{"formula": "Li4SnPbS4Se2", "sg": "Cm", "xc": "PBEsol+D3", "remark": "doubtful: it includes the strain energy of another functional's geometry", "energy of mixing ΔE_mix (reference states: Li₂SnS₂Se and Li₂PbS₂Se, both in space group Cmc21) [meV per atom]": -0.210}